Simulation summary

formula & space group & system & functional & V/N [Å3/atom] \\
\hline
Y3Sc2AlN6 & P3m1 & P3m1 order with 14% unlike pairs & PET-MAD-S 1.6 (machine-learned potential) & 12.5 \\